{"compound": "bare Mo(110)", "system": "reaction [C4H9S]* + HfCl4 → Cl* + [C4H9S]HfCl3* at a full inhibitor layer of butanethiol (bound by BuSH → C4H9S* + ½ H2; 5.9 per nm²), less one molecule per cell,, 1.54 nm² cell, gas at 10 Pa", "method": "transition-state theory on rev-vdW-DF2//r²SCAN+rVV10", "remark": "not checked against measurements; from a constrained structure, not a true saddle; the top may be a constrained point on the way into the layer; with estimated vibrations", "Arrhenius activation energy of the reaction from the adsorbed state at 250 °C [eV]": 1.90, "log10 of the first-order rate constant for reaction of the adsorbed species, in s⁻¹, at 250 °C": -5.5, "log10(k_−1/s⁻¹) for the reverse step at 250 °C": -10.2, "log10 of the fraction of impinging molecules that react at 250 °C": -19.3}
{"compound": "heavily doped InGaZnO4 (R3m) in which 1.4×10²¹ hafnium atoms per cm³ replace 11.1% of the gallium atoms", "system": "crystalline, separate Ga and Zn layers, periodic dopants (q = 0), undoped r2SCAN cell, w/o SOC", "method": "HSE06 on r²SCAN geometries", "remark": "this method missed its lab check", "Fermi level position with respect to the valence band edge (E_F − E_v) [eV]": 4.287, "doping-induced increase in optical bandgap [eV]": 1.304, "optical effective mass of the conduction electrons [mₑ]": 0.449, "ħω_p [eV]": 2.05}
{"compound": "bare Ge(100), with buckled dimers (p(2×2))", "system": "surface Ge atom (bonded to 3 Ge, and to Cl of the adsorbate; 0.5 Å below the adsorbate-free surface's top heavy atom) beside reacted SiHCl3 (split into Cl2HSi (on Ge) and Cl (on Ge)), coverage 0.78 per nm²", "method": "r²SCAN ΔSCF on r²SCAN+rVV10 geometries", "remark": "its lab check passed, but had no case like this; a 3p hole stands in for the 3d one; other products may be lower", "E_B(Ge 3d5/2) (adsorbate-free surface E_vac = 0, calibrated to one experimental line) [eV]": 34.29, "ΔBE(Ge 3d5/2) vs. the substrate peak [eV]": 0.49, "Ge 3d5/2 core-level shift excluding final-state screening, relative to the same line of the substrate [eV]": 0.28, "final-state (screening) contribution to the Ge 3d5/2 binding energy shift from the substrate line [eV]": 0.21}
{"compound": "the aqueous cleavage of the Si-N bond of Si(NH2)2(OH)-NHSiH3 (a cluster model of silicon nitride) by water", "system": "3 further explicit waters, in pure water, associative path", "method": "LC-ωPBE-D3(BJ)/SMD//B3LYP-D4", "remark": "this method missed its lab check", "free energy of the adduct INT4 relative to the isolated reactants at 25 °C [kJ mol⁻¹]": 10.8, "Gibbs free energy of the fifth transition state (Si–N bond cleavage) relative to the separated reactants at 25 °C [kJ mol⁻¹]": 18.7, "relative free energy of the product complex (PC) at 25 °C, with the sum of the isolated reactants set to zero [kJ mol⁻¹]": -40.3}
{"compound": "anatase TiO2 co-doped with 1 Ta on Ti and 1 N on O sites per 16 formula units", "system": "most stable configuration found, fully relaxed, Pm symmetry, ideal anatase axes, a ≤ b", "method": "r²SCAN+rVV10", "remark": "not checked against measurements", "lattice parameter a [Å]": 3.776, "unit-cell dimension b [Å]": 3.797, "lattice parameter c [Å]": 9.568, "V_cell/Z [Å³]": 34.29}
{"compound": "silicon(IV) oxide (SiO2)", "space_group": "P3121", "system": "α-quartz phase, under uniaxial compressive stress along [0001]", "method": "DFT-PBEsol", "true stress in compression at 0.8% strain [GPa]": 0.75, "true stress in compression at 2% strain [GPa]": 1.90, "true stress in compression at 4% strain [GPa]": 3.85, "true stress in compression at 6% strain [GPa]": 5.90, "true stress in compression at 8% strain [GPa]": 7.95, "true stress in compression at 10% strain [GPa]": 9.87}
{"compound": "gaseous Te(NMe2)", "method": "PBE0-D3(BJ)", "Te-L bond length (L bound through N) [Å]": 1.976, "IAO partial charge of the central Te atom [e]": 0.09, "Q_Bader of the central Te [e]": 0.30}
{"compound": "tetragonal (P42/nmc) HfO2:Sr with Sr at a cation-site fraction of 6.25% and compensating V_O at an O-site fraction of 3.12%", "system": "epitaxially strained to the (111) plane of the polar phase at -2% biaxial strain, in its own lowest-energy orientation, single Hf30Sr2O62 SQS", "method": "DFT (LDA)", "remark": "not checked against measurements; the tetragonal cell is distorted, and is tetragonal only on average", "smallest pseudocubic lattice constant [Å]": 5.029, "intermediate axis length of the pseudocubic unit cell [Å]": 5.037, "largest pseudocubic lattice parameter [Å]": 5.116}
{"compound": "O3* → O2* + O* on Ru(0001) precovered with 9.8 O/nm²", "system": "surface cell area 1.02 nm²", "method": "optB88-vdW//rev-vdW-DF2", "remark": "the same calculation in rev-vdW-DF2 missed its lab check on clean surfaces' barriers; an adsorbed state may be short-lived; it may split as it lands; no saddle was found on the path", "forward barrier on the proposed reaction coordinate, measured from the adsorbed reactant [eV]": 0.00}
{"compound": "indium gallium zinc oxide (InGaZnO4)", "space_group": "P2/m", "system": "v_Zn-Al_Ga associate, Ga and Zn ordered in rows, charge -1, spin 1/2, about C1 symmetry, nucleus: Al with 5 O at 1.81 to 1.99 Å, part of the defect, 3.98 Å from the atom with the most spin", "method": "PBEsol on HSE06 geometries", "remark": "this charge is never the stable one; the isotropic part lacks core polarization", "isotropic hyperfine parameter a for ²⁷Al [MHz]": -0.46, "axial part b of the aluminum-27 hyperfine interaction (A∥ = A_iso + 2b) [MHz]": 0.21}
{"compound": "SiO2 on Si0.75Ge0.25(001) biaxially strained to the Si lattice constant", "system": "Si vacancy (charge 0; 4.8 Å into the Si0.75Ge0.25 from the interface; nearest its centre are Si at 2.0 Å, Si at 2.0 Å and Ge at 2.0 Å) in a stack", "method": "PBEsol on HSE06 geometries", "remark": "atoms' shifts narrowly missed their lab check; one small model of the interface; the alloy is an ordered stand-in", "initial-state Si 2p core-level shift (CLS) in binding energy due to the defect for a single atom at 2.0 Å from its centre (lower in value of 2 inequivalent sites there) [eV]": 0.41, "defect-induced Si 2p BE shift without final-state effects (one atom 2.0 Å from the defect center, higher signed value of the 2 site types there) [eV]": 0.60, "defect-induced initial-state ΔE_B(Ge 2p) for one atom at a distance of 2.0 Å from the defect center [eV]": 0.08, "defect-induced initial-state ΔE_B(Si 2p) for one atom at a distance of 2.1 Å from the defect center [eV]": 0.49, "defect-induced initial-state ΔE_B(Si 2p) for one atom at a distance of 3.3 Å from the defect center [eV]": 0.29, "defect-induced Si 2p XPS binding energy shift in the initial-state approximation, averaged over 2 atoms located 3.5 Å from the center of the defect [eV]": 0.24}
{"compound": "amorphous Ga-Zn oxide (Ga:Zn = 2:1)", "system": "Ga atom (bonded to 4 O; 3.78 Å from the defect) at an O vacancy holding one H (charge -1; as H on metal; the missing O was bonded to 3 Ga; nearest metals Ga at 1.9 Å, Ga at 1.9 Å, Ga at 2.3 Å, Zn at 3.2 Å and Ga at 3.3 Å)", "method": "DFT-r2SCAN", "remark": "not checked against measurements; a learned potential made the glass; metals trap two of the electrons, and in HSE06 such forms are almost never as stable as charge +1; without the cell's charged background, about 0.2 eV higher per unit of positive charge; with the core hole its sign may differ", "initial-state gallium 1s core-electron binding energy minus its mean value in the film without defects [eV]": -0.14, "Ga 1s binding energy shift without final-state effects, relative to the same atom in the absence of the defect [eV]": 0.06}
{"compound": "electron-attachment-induced cleavage of vapor-phase CCl2Br2 into neutral CClBr2 and the atomic chlorine anion", "method": "B2GP-PLYP-D3(BJ)//ωB97X-D3(BJ)", "remark": "not checked against measurements", "thermochemical threshold E_th(0 K) [eV]": -0.68}
{"compound": "gas-phase dissociative electron attachment e⁻ + SiCl4(PMe3) → SiCl3(PMe3)⁻ (as loosely held pieces) + Cl", "method": "PBE0-D3(BJ)//ωB97X-D3(BJ)", "remark": "not checked against measurements", "thermochemical threshold E_th(0 K) [eV]": 1.77}
{"compound": "gaseous RuBr2", "system": "name: ruthenium dibromide", "method": "r²SCAN-D4//ωB97X-D3(BJ)", "remark": "not checked against measurements", "IE_v [eV]": 9.27, "EA_vert [eV]": 2.53, "adiabatic EA [eV]": 2.58, "E(neutral) − E(anion) at the anion's equilibrium geometry [eV]": 2.64}
{"compound": "TiSi2 growth on the Si-terminated (111) surface of C54-phase TiSi2 by thermal ALD (TiBr4 first, SiH2Cl2 second)", "system": "doses: 10 Pa for 2 s then 100 Pa for 10 s, with 5 s purges", "method": "a mean-field microkinetic model on r²SCAN+rVV10//rev-vdW-DF2 (worse than guessing on published processes)", "remark": "this model missed its lab check; saturation is unsure, as dense layers rebuild the surface; no growth of TiSi2; that may be false, as this functional puts deposition too far uphill", "net per-cycle Si growth at 100 °C [atoms/nm²]": 0.00, "net per-cycle Ti growth at 100 °C [atoms/nm²]": 0.00, "net per-cycle Si growth at 300 °C [atoms/nm²]": 0.015, "net per-cycle Ti growth at 300 °C [atoms/nm²]": 0.0077}
{"compound": "gas-phase dissociative ionization e⁻ + HfEtCl2 → HfEtCl + Cl⁺ + 2 e⁻", "method": "ωB97M-V//ωB97X-D3(BJ)", "remark": "not checked against measurements; the spin-orbit correction may lower a closed shell slightly too much", "thermochemical threshold E_th(0 K) [eV]": 18.13}
{"compound": "GaAl7N8", "space_group": "Cm", "system": "Na on Al's site, an ordered alloy, on the 2a site with 4 N neighbours at a mean 1.90 Å", "method": "r²SCAN with HSE06 band edges + a polaron self-interaction correction", "remark": "a lower state may be missing", "zero-phonon transition energy for electron capture by the q = -1 defect [eV]": 2.98, "Franck–Condon relaxation energy on electron trapping by the -1 charge state [eV]": 0.62, "⟨ħω⟩ (e⁻ capture, initial q = -1) [meV]": 75, "lower bound on the Huang–Rhys factor S for electron capture in charge state -1": 8.3, "classical ΔE_b for nonradiative electron capture at charge -1 [eV]": 2.21, "full width at half maximum of the emission band at 300 K for electron capture at charge -1 [eV]": 0.54}
{"compound": "indium zinc oxide (amorphous, 5 In per 1 Zn)", "system": "O atom (bonded to 4 In; 3.93 Å from the defect) at an O vacancy (charge 0; the missing O was bonded to 4 In; nearest metals In at 2.0 Å, In at 2.1 Å, In at 2.3 Å, In at 2.4 Å and In at 3.5 Å)", "method": "DFT-r2SCAN", "remark": "not checked against measurements; a learned potential made the glass; it may ionize in a larger cell; with the core hole its sign may differ", "initial-state oxygen 1s core-electron binding energy minus its mean value in the film without defects [eV]": 0.36, "O 1s binding energy shift without final-state effects, relative to the same atom in the absence of the defect [eV]": -0.08}
{"compound": "amorphous phase of In-Ga-Zn-O with 4:1:1 cation stoichiometry", "system": "In atom (bonded to 5 O; 3.85 Å from the defect) at an O vacancy (charge +2; the missing O was bonded to 3 In and 1 Ga; nearest metals Ga at 2.1 Å, In at 2.5 Å, In at 2.5 Å, In at 2.6 Å and Zn at 2.8 Å)", "method": "DFT-r2SCAN", "remark": "such values missed their lab check, which had only other elements; a learned potential made the glass; the sign means little, as η is near 1", "¹¹⁵In quadrupolar coupling constant C_Q [MHz]": -373, "η (EFG)": 0.93}
{"compound": "gas-phase reaction Mo(NEt2)4 → Mo(NHEt)(NEt2)3 + C2H4", "method": "ωB97M(2)//PBE0-D3(BJ)", "remark": "not checked against measurements", "molar enthalpy of reaction, Δ_rH_m, at 298 K [kJ mol⁻¹]": 84.2}
{"compound": "gas-phase dissociative ionization e⁻ + SiCl2(NHtBu) → SiCl(NHtBu) + Cl⁺ + 2 e⁻", "method": "PBE0-D3(BJ)//ωB97X-D3(BJ)", "remark": "not checked against measurements", "thermochemical threshold E_th(0 K) [eV]": 15.82}
{"compound": "gas-phase reaction BBr3 → BBr2 + Br", "method": "CCSD(T)//PBE0-D3(BJ)", "remark": "not checked against measurements", "BDE at 298 K [kJ mol⁻¹]": 409.3}
{"compound": "α-AlF3(01-12) at its fivefold site", "system": "reaction AlCl2* + F* → Al vacancy + AlFCl2(g) at a top Al atom (originally bonded to 5 F), 1.92 nm² cell", "method": "r²SCAN+rVV10", "remark": "not checked against measurements; a state may be metastable", "energy to desorb the etch product [eV]": 4.61}
{"compound": "slab model of the monoclinic HfO2 (100) surface (P21/c, free-standing, 8 cation layers)", "system": "before adsorption", "method": "r²SCAN+rVV10", "remark": "this method missed its lab check", "percent change in the distance between cation planes 1 and 2 with respect to the bulk (counting inward from each surface and averaging the two) [%]": -2.2, "percent change in the distance between cation planes 2 and 3 with respect to the bulk (counting inward from each surface and averaging the two) [%]": 0.2, "percent change in the distance between cation planes 3 and 4 with respect to the bulk (counting inward from each surface and averaging the two) [%]": -0.1, "percent change in the distance between cation planes 4 and 5 with respect to the bulk (counting inward from each surface and averaging the two) [%]": 0.1}
{"compound": "amorphous SiOCN (hydrogen content 11 at.%, cell composition Si40O40N18C10H14)", "system": "reaction Si-O + HF → Si-F + H-O of one molecule with one Si-O bond, at one 1.65 Å bond picked for a low transition state, with the attacked Si bonded to 1 O, 2 N and 1 C, and the leaving O to 2 Si at an angle of 121° to the bond", "method": "transition-state theory on r²SCAN+rVV10", "remark": "not checked against measurements; the glass is a bond-switching model; the highest of 2 saddles; no tunnelling or back reaction", "log₁₀(k_0/s⁻¹) at 25 °C, with the zero-point term absorbed into the prefactor k_0": 13.1, "log₁₀ k (k in s⁻¹, from the reactant complex, 400 °C)": 6.9, "log10 per-bond rate (s⁻¹, equilibrated with 1 bar of gas, 400 °C)": 4.8, "log₁₀(k_0/s⁻¹) at 400 °C, with the zero-point term absorbed into the prefactor k_0": 12.3, "log₁₀ k (k in s⁻¹, from the reactant complex, 900 °C)": 9.0, "log10 per-bond rate (s⁻¹, equilibrated with 1 bar of gas, 900 °C)": 5.1}
{"compound": "the reaction Ni(CO)4(g) + SiH3N(CH3)2(g) → NiSi(s) + CH3NCH2(g) + 4 CO(g) + 2 H2(g)", "method": "CCSD(T) with measured sublimation enthalpies and rev-vdW-DF2's formation energy of the solid", "ΔH(298 K) of reaction [eV]": 1.92}
{"compound": "Ta3N5 (amorphous)", "system": "one H2O molecule, static geometry at the minimum-energy site of one simulation cell, centre 2.36 Å from the closest atom of the guest-free glass, closest contact H···N = 1.85 Å", "method": "r²SCAN+rVV10", "remark": "a learned potential made the glass; bonds of the glass change; for the intact gas, which may also react with the glass", "net Bader charge on the molecule [e]": -0.04, "max. bond length (molecule) [Å]": 0.999, "largest shift in position of a host atom [Å]": 0.39, "glass strain energy [eV]": 0.59}
{"compound": "polar orthorhombic (Pca21) Hf0.5Zr0.5O2 with La on 6.25% of the cation sites and compensating vacancies on 1.56% of the O sites", "system": "stress-free, one quasi-random Hf15Zr15La2O63 cell, uniform polarization reversal with oxygen crossing the cation planes, through Pbcm", "method": "DFT-PBEsol", "remark": "not checked against measurements", "ferroelectric switching barrier [meV per formula unit]": 137.1, "energy of the switched state relative to the initial state, with the dopant sites unchanged [meV per formula unit]": 5.2, "half the switched polarization along c [μC/cm²]": 65.7}
{"compound": "tetragonal (P42/nmc) HfO2 with Sc on 6.25% of the cation sites, compensating vacancies on 1.56% of the O sites and uncompensated vacancies on 3.12% of the O sites", "system": "stress-free, one quasi-random Hf30Sc2O61 cell", "method": "r²SCAN+rVV10", "remark": "the tetragonal cell is distorted, and is tetragonal only on average", "cell volume per cation [Å³]": 32.87}
{"compound": "periclase (magnesium monoxide)", "system": "Al_Mg", "method": "DD-RSH-CAM", "remark": "this method missed its lab check", "most positive thermodynamically stable charge state [e]": 1, "minimum stable charge q_min [e]": 0.00}
{"compound": "interstitial Mo in organosilicate glass (SiCOH) with CH2 making up a quarter of the inter-silicon bridges", "system": "q = +3, average of the lowest-energy sites of the cells", "method": "DFT-r2SCAN", "remark": "the glass is a bond-switching model", "Mo Bader charge [e]": 1.93, "total magnetic moment [Bohr magnetons]": 3}